Ta-V-Sn compound Ta2V3Sn (P6_3/mmc), Ga-on-Sn substitution, dopant: Ga, 16.7%; r2SCAN meta-GGA; mean density of states in a window of roughly ±0.4 eV centred on EF: 1.083 states/eV per atom
Fe2Al (I41/amd); HISS; mean density of states in a window of roughly ±0.4 eV centred on EF: 0.301 states/eV per atom; degree of spin polarisation around EF: -18.26 %; highest spin moment of any atom: 3.024 Bohr magnetons
In7AsSb6 (R3m), neutral vacant Sb site (site 5 of 6), supercell of 42 atoms; HISS; mean density of states in a window of roughly ±0.4 eV centred on EF: 0.080 states/eV per atom
Ca2Pd4AlGe3 (calcium palladium aluminum germanide) (P-4m2), neutral vacant Pd site (site 3 of 3), supercell of 30 atoms; r2SCAN+SOC; mean density of states in a window of roughly ±0.4 eV centred on EF: 0.483 states/eV per atom
Ca-Ir-Pd-Ga compound Ca2IrPd3Ga4 (P-4m2), neutral interstitial Ir, supercell of 30 atoms; r2SCAN meta-GGA; mean density of states in a window of roughly ±0.4 eV centred on EF: 0.381 states/eV per atom
Fe-Ni compound Fe3Ni5 (R3m), Al-on-Ni substitution (site 1 of 5), dopant: Al, 20%; MS1; mean density of states in a window of roughly ±0.4 eV centred on EF: 0.747 states/eV per atom; degree of spin polarisation around EF: -39.46 %; M_tot per cell: 9.795 Bohr magnetons; highest spin moment of any atom: 2.615 Bohr magnetons
In3Al5N6P2 (P3m1), Zn substituting for Al (site 2 of 5), 1 in 15; HSE06 hybrid DFT; mean density of states in a window of roughly ±0.4 eV centred on EF: 0.055 states/eV per atom
In-Sn-Bi compound In2SnBi2 (C2/m), Tl-on-In substitution (2-fold site), site fraction 1/12; r2SCAN meta-GGA (remark: doubtful); mean density of states in a window of roughly ±0.4 eV centred on EF: 0.466 states/eV per atom